compound & symmetry & system & method & remark & result \\
\hline
loss of one H atom from adsorbed CH3CH2O to the Ru(0001) surface, leaving CH3CHO* and H* & - & - & r²SCAN+rVV10//rev-vdW-DF2 & the same calculation in rev-vdW-DF2 missed its lab check & reaction barrier measured from the adsorbed reactant 0.75 eV \\
OH-terminated amorphous Al2O3 (7.2 OH nm⁻²) & - & reaction O-H* + Si(nBu)(OH)3 → O-Si(nBu)(OH)2* + H2O (Si(nBu)(OH)3 = butyltrihydroxysilane), surface cell area 1.11 nm² & rev-vdW-DF2//r²SCAN+rVV10 & not checked against measurements; one patch of a glass that a learned potential made; the slab has a lower form & ΔE_rxn (separated reactants → adsorbed products) -1.32 eV; reaction energy to the fully separated products, referenced to the separated reactants -0.64 eV; by-product desorption energy 0.68 eV \\
gaseous SnCl2(NH2)2⁺ & - & doublet, cation of: diamidodichlorotin & ωB97X-D3(BJ) & - & angle subtended at Sn by two N atoms 99 deg \\
gas-phase reaction Te(SiMe3)Cl → TeCl + SiMe3 & - & - & a collision-limit estimate on PBE0-D3(BJ) & not checked against measurements; spin-orbit coupling is treated only roughly & upper-bound log10 k(p→∞) at 200 °C, with k in s⁻¹ -11.9; upper-bound log10 k(p→∞) at 300 °C, with k in s⁻¹ -6.7; upper-bound log10 k(p→∞) at 400 °C, with k in s⁻¹ -3.1 \\
cubic indium sesquioxide & - & point defect S_O, charge +3, spin 1/2, about C1 symmetry, nucleus: O with 1 S at 1.59 Å and 2 In at 2.42 to 2.44 Å, 1.59 Å from the atom with the most spin & r²SCAN on HSE06 geometries & this charge is never the stable one & ¹⁷O NQCC -9.28 MHz; Voronoi atomic spin population ρ 0.204 electrons \\
single SnSe sheet adopting the SnS crystal structure & - & relaxed from an initially polar configuration at a biaxial strain of -4% & HSE06 on r²SCAN+rVV10 geometries & not checked against measurements & computed band gap 1.4 eV \\
gas-phase reaction SiCl(CH3)3 + Si(OH)(CH3)(OSiH3)2 → Si(CH3)(OSiH3)2(OSi(CH3)3) + HCl & - & second reactant: a molecular model of a silanol beside a methyl; surface modeled: a low-k organosilicate & r²SCAN-D4//ωB97X-D3(BJ) & not checked against measurements & H(TS) − H(separated reactants) at 298 K on the singlet (S = 0) surface 95.3 kJ mol⁻¹ \\
InAs (F-43m) with Te on 3.7% of the As sites (6.6×10²⁰ cm⁻³) & - & periodic array of neutral dopants, at the undoped r2SCAN+rVV10 lattice, no spin-orbit coupling & DFT-r2SCAN & not checked against measurements & number of conduction electrons per impurity atom 1 \\
Si(100)-(2×1), with one Cl on each dimer atom versus amorphous SiO2 with 4.1 OH per nm² & - & initial uptake of Mo(CO)6 with no inhibitor, precursor at 10 Pa & transition-state theory on optB88-vdW//r²SCAN+rVV10 (no better than guessing on published processes) & r2SCAN+rVV10 missed its lab check on sticking probabilities; first steps on ideal surfaces, not a film's selectivity; one patch of a glass that a learned potential made; the slab has a lower form; this approach missed its lab check on selectivity & log10 uptake rate ratio (Cl-terminated Si/SiO2) at 150 °C -9.3; log10 uptake rate ratio (Cl-terminated Si/SiO2) at 250 °C -7.2; log10 uptake rate ratio (Cl-terminated Si/SiO2) at 350 °C -5.8 \\
titanium trialuminide & I4/mmm, tetragonal & interstitial hydrogen (H_i) diffusion, without tunneling correction, along the fastest diffusion direction, parallel to the (001) plane, p(H2) = 1 bar, dilute-solution approximation, compound formation ignored & RPBE + harmonic transition-state theory on rescaled r²SCAN geometries and vibrations & not checked against measurements & log10 permeability in atoms/(m·s) at 100 °C 9.5; log10 permeability in atoms/(m·s) at 400 °C 13.9; log10 permeability in atoms/(m·s) at 800 °C 15.9 \\
gaseous HNEtMe & - & name: ethylmethylamine & binary-encounter-Bethe (BEB) theory on Hartree-Fock orbitals with an ωB97M-V threshold & not checked against measurements & total electron impact ionisation cross-section at 10 eV 0.180 Å²; total electron impact ionisation cross-section at 12 eV 0.483 Å²; total electron impact ionisation cross-section at 15 eV 1.22 Å²; total electron impact ionisation cross-section at 20 eV 3.46 Å²; total electron impact ionisation cross-section at 30 eV 6.99 Å²; total electron impact ionisation cross-section at 50 eV 10.1 Å² \\
H atom transfer from adsorbed CH3C(CH2)NCHC to the Si-terminated CoSi2(111) surface, leaving CH3C(CH)NCHC* & - & - & harmonic transition-state theory on RPBE//rev-vdW-DF2 & - & log10 of the forward rate constant in s⁻¹ at 200 °C 11.5; log10 of the forward rate constant in s⁻¹ at 300 °C 11.8; log10 of the forward rate constant in s⁻¹ at 400 °C 12.1; 300 °C reverse rate constant per site at unit coverages, log10(k/s⁻¹) 7.3 \\
a free-standing (010) film of 6 cation layers cut from polar orthorhombic (Pca21) ZrO2 & - & polar axis c, at +1.5% biaxial strain, bare & r²SCAN+rVV10 & not checked against measurements; it may have no barrier to the lower form; only metastable; the k-mesh can miss a band edge & average bulk-based EA of the two surfaces 3.48 eV \\
amorphous-phase InGaZnO4 & - & O atom (bonded to 2 In and 1 Zn; 3.31 Å from the defect) at an O vacancy (charge 0; the missing O was bonded to 2 In and 1 Ga; nearest metals In at 1.4 Å, Ga at 1.7 Å, In at 2.2 Å, Ga at 3.7 Å and Ga at 3.7 Å) & DFT-r2SCAN & not checked against measurements; a learned potential made the glass; with the core hole its sign may differ & initial-state chemical shift of the O 1s binding energy from its mean in the defect-free film -0.24 eV; initial-state O 1s core-level binding energy shift relative to the same atom in the defect-free structure 0.38 eV \\
monoclinic hafnium dioxide & - & point defect Co_Hf, charge +1, spin 1, about C1 symmetry, nucleus: O with 1 Co at 1.89 Å and 3 Hf at 2.18 to 2.30 Å, 1.89 Å from the atom with the most spin & DFT-HSE06 & a lower, rearranged state exists; the ground state is unsure & ¹⁷O A-tensor eigenvalue of smallest magnitude -1.62 MHz; oxygen-17 hyperfine interaction tensor eigenvalue with the middle absolute value -3.01 MHz; ¹⁷O principal hyperfine coupling constant (largest in magnitude) 17.7 MHz; core-polarisation term of the isotropic ¹⁷O HFCC -5.70 MHz \\
second intermediate in the aqueous cleavage of the In-O bond of [In(OH)3-OSi(OH)3]⁻ (a cluster model of a silicate of In) by HF2⁻ & - & 3 further explicit waters, etchant at 1 mol/L, a path on which the metal first binds the new group; at this point: with the bond whole and a new group other than water on the metal & ωB97M-V/SMD//B3LYP-D4 & continuum solvation is poor at so high a charge & In-O Wiberg bond order (bond to the leaving group) 0.34; net atomic charge of the indium centre from intrinsic atomic orbitals 1.55 e; IAO charge on the leaving O -1.05 e \\